DFT results

Compound	Symmetry	Case	Method	Result
tetragonal Pd2Fe3Mn2	I4mm	-	PET-OMat-S (machine-learned potential)	min. optical phonon freq. at Γ (imag. as negative) 83.15 cm⁻¹
Rb4ZrTiAs4	I222	-	PET-OMat-S (machine-learned potential)	min. optical phonon freq. at Γ (imag. as negative) 46.01 cm⁻¹
tetragonal ZnNi6Mn	P4/mmm	-	SevenNet-l3i5 (machine-learned potential)	min. optical phonon freq. at Γ (imag. as negative) 114.4 cm⁻¹
CdZnTe2	R3m	-3% biaxial strain in the (0001) plane	DFT-r2SCAN	min. optical phonon freq. at Γ (imag. as negative) 33.62 cm⁻¹
monoclinic C5FeO5	C2/c	pressurized to 4.5 GPa	r2SCAN+D3(BJ)	min. optical phonon freq. at Γ (imag. as negative) 40.66 cm⁻¹
trigonal IrMgKCl6	P312	-	DFT-PBEsol	min. optical phonon freq. at Γ (imag. as negative) 69.01 cm⁻¹; mean high-frequency relative permittivity 3.125; strong-absorption onset (α = 10 μm⁻¹) 4.049 eV; reflectance R at λ = 589 nm 12.58 %; n at 589 nm 2.099; optical extinction coefficient at a wavelength of 589 nm 0.007
rhombohedral Al2Co4OsCr	R-3m	-	PET-OMat-S (machine-learned potential)	min. optical phonon freq. at Γ (imag. as negative) 119.9 cm⁻¹
tetragonal Pt6TaGe	P4/mmm	-	PET-MAD-S 1.6 (machine-learned potential)	min. optical phonon freq. at Γ (imag. as negative) 20.72 cm⁻¹
monoclinic BiCoZr3	P21/m	-	DFT-PBEsol	min. optical phonon freq. at Γ (imag. as negative) 55.39 cm⁻¹
tetragonal AgLaS	P4/nmm	-	MACE-MPA-0 (machine-learned potential)	min. optical phonon freq. at Γ (imag. as negative) 10.42 cm⁻¹
Sn4ZnSe2Te3	R3m	-	PET-OMAD-S (machine-learned potential)	min. optical phonon freq. at Γ (imag. as negative) 28.61 cm⁻¹
Sc2PBi	P63/mmc	-	DFT-HSE06	min. optical phonon freq. at Γ (imag. as negative) 60.42 cm⁻¹
TiWCo5IrAl4	Pmmm	-	MACE-MPA-0 (machine-learned potential)	min. optical phonon freq. at Γ (imag. as negative) -49.88 cm⁻¹
trigonal PdCaPO6	P312	-	DFT-PBEsol	min. optical phonon freq. at Γ (imag. as negative) 188.8 cm⁻¹
monoclinic Bi2MgO6	C2/m	-	MACE-MPA-0 (machine-learned potential)	min. optical phonon freq. at Γ (imag. as negative) 79.47 cm⁻¹
orthorhombic C8H6Br2N2	Pca21	-	PET-MAD-S 1.6+D3(BJ) (machine-learned potential)	min. optical phonon freq. at Γ (imag. as negative) 21.23 cm⁻¹
Cs2CeBr6	P-3m1	-	PET-OMat-S (machine-learned potential)	min. optical phonon freq. at Γ (imag. as negative) 11.90 cm⁻¹
rhombohedral NbTlBa2O6	R-3	-	MACE-MPA-0 (machine-learned potential)	min. optical phonon freq. at Γ (imag. as negative) 14.99 cm⁻¹
tetragonal Pb4BeSSe4	I4/m	-	PET-MAD-S 1.6 (machine-learned potential)	min. optical phonon freq. at Γ (imag. as negative) -283.4 cm⁻¹
cubic CuUBa2S6	Fm-3m	-	SevenNet-l3i5 (machine-learned potential)	min. optical phonon freq. at Γ (imag. as negative) -57.55 cm⁻¹
tetragonal Cu3AgMo2Ni2	P4mm	-	PET-OMat-S (machine-learned potential)	min. optical phonon freq. at Γ (imag. as negative) 60.52 cm⁻¹
Hf2Mg2C	R-3m	-	PET-MAD-S 1.6 (machine-learned potential)	min. optical phonon freq. at Γ (imag. as negative) -43.01 cm⁻¹
triclinic C5H5N3O	P-1	pressurized to 4 GPa	rVV10	min. optical phonon freq. at Γ (imag. as negative) 67.08 cm⁻¹
LiVSe2	R3m	-	DFT (LDA)	min. optical phonon freq. at Γ (imag. as negative) 156.8 cm⁻¹